Simulation summary

| compound | symmetry | case | method | remark | result |
|---|---|---|---|---|---|
| CaF2 | Fm-3m | O on F's site next to Y on Ca's site, charge 0, atom: Y with 1 O at 2.09 Å and 7 F at 2.31 to 2.46 Å, part of the defect | PBEsol ΔSCF on r²SCAN geometries | such values missed their lab check, which had only other elements | core-level Y 3d binding-energy shift (relative to Y on Ca's site at charge +1) -1.60 eV |
| HZO | Pc | substitutional La impurity at the Zr site neighboring a substitutional W impurity at the Hf site (La_Zr–W_Hf), polar orthorhombic phase, Hf and Zr in alternate (001) planes, charge -1, spin 1, about C1 symmetry, nucleus: La with 8 O at 2.24 to 2.90 Å, part of the defect, 3.76 Å from the atom with the most spin | r²SCAN on HSE06 geometries | - | net spin on the atom (in its Voronoi cell) 0.007 electrons |